Calculated properties

Q: What does DFT-PBE give for a (101̄0)-oriented film of TaN (~8 Å thick, outermost Ta replaced by V)?
A: The magnetic moment is 0.28 μB per atom.

Q: What does DFT-PBE give for a (001)-oriented film of Fe (with a thickness of about 9 Å)?
A: The magnetic moment is 2.57 μB per atom.

Q: What does DFT-PBEsol give for a 2D sheet of Cr₂AsPS₈?
A: The magnetic moment is 0.50 μB per atom.

Task: estimate the PBE+U result for Zn₃NiTiSiO₈ in R3m.
Answer: magnetic moment 0.14 μB per atom